Calculated properties

CaAgAsO₄ in #82 by MACE-MPA-0 (machine-learned potential) -> compression modulus 40 GPa
LaYCu2In6 in Amm2 by HSE -> E_f -0.41 eV/atom
AlGa₂AsSb₂ in #156, +1.5% [0001] uniaxial strain by r²SCAN -> electronic density of states near the Fermi level (within about 0.2 eV) 0.019 states/eV per atom, strain energy E_s 2.081 meV atom⁻¹, uniaxial stress (+ tensile, − compressive) 1.643 GPa
matlockite-type SrFBr by vdW-DF-C09 -> mean atomic volume 21.4 Å³ per atom
NbGeAs in #107 by GGA-PBEsol -> E_f -0.46 eV/atom
PtScP in #216 by sX-LDA -> computed band-gap energy 0.45 eV
RhNaSe₂ in #166, using the NaRhS₂ cell parameters by GGA-PBEsol -> lowest zone-center optical phonon frequency (negative if imaginary) 179.7 cm^-1
Ga₂Ag₂S₃Te in #156, using the In₂Ga₂S₃Te cell parameters by r2SCAN+D3(BJ) (remark: without LO-TO splitting) -> highest-frequency Γ mode without LO–TO splitting 341 cm^-1
CaFe2Si2N in I4/mmm by HSE -> mean atomic volume 14.2 Å³ per atom
SrBaLi₂P₂ in #44 by PET-OMAD-S (machine-learned potential) -> E_f -0.96 eV/atom
scheelite-type ZrGeO₄, (100) biaxial strain, ε = +0.8% by GGA-PBEsol -> computed band-gap energy 3.83 eV
ZnPd₆W in #123 by r²SCAN -> room-temperature resistivity 42.1 μΩ·cm
ZnPt₂Sc in #139 by HSE -> Debye temperature Θ_D from the average sound velocity 312.8 K
ZnCa₂Sr in #123 by r²SCAN -> mass density 2.685 g/cm^3, average nearest-neighbor distance ⟨d_NN⟩ 3.356 angstrom, a 3.806 angstrom, c 9.956 angstrom, average Zn-site bond length (8 nearest neighbors) 3.205 angstrom
Rh₅Ru in #10 by GGA-PBEsol -> mean atomic volume 13.5 Å³ per atom
AgAcOS in #129 by MS2 -> mean atomic volume 19.5 Å³ per atom